First-principles data

r2SCAN+rVV10 run on W(110) (clean surface), surface W atom (bonded to 10 W, and to Cl and In of the adsorbate; 0.1 Å above the adsorbate-free surface's top heavy atom) beside reacted InCl3 (split into In (on W) and 3 × Cl (on W)), surface coverage 0.88 nm⁻² (remark: other products may be lower) finished: d_min(W–W) = 2.68 Å, largest bonded W–W distance = 3.21 Å, r(W_surf–Cl_ads) = 2.50 Å, r(W_surf–In_ads) = 3.21 Å